Task: estimate the HSE06 result for Li at the Hf position in baddeleyite-type HfO2 (net spin 1 μB at charge 0 and 0 μB at charge -1) (remark: from an extrapolated curve; such barriers missed their lab check, and real ones can be far lower).
Answer: Marcus electron-capture barrier, q = 0 1.18 eV

Q: What does HSE06 give for a pair made of a substitutional Pt impurity and a H interstitial in Si (net spin 0 μB at charge +1 and 1 μB at charge 0) (remark: such barriers missed their lab check, and real ones can be far lower)?
A: The Marcus electron-capture barrier, q = +1 is 0.65 eV.

Task: estimate the DD-r2SCAN result for Te at the O position in monoclinic Ga2O3 (on the O site with 3 Ga neighbours at a mean 1.91 Å, net spin 0 μB at charge +6 and 1 μB at charge +5, in a metastable form at charge +6) (remark: it has rearranged away from the named sites; the same atoms are lower as another defect; one charge is never the lowest (negative U); an unsure charge correction; such barriers missed their lab check, and real ones can be far lower).
Answer: Marcus electron-capture barrier, q = +6 0.26 eV

Task: estimate the r2SCAN result for Mg at the Si position in low quartz (SiO2) (net spin 1 μB at charge -1 and 0 μB at charge -2) (remark: such barriers missed their lab check, and real ones can be far lower).
Answer: Marcus activation energy for hole capture by the defect in charge state -2 1.16 eV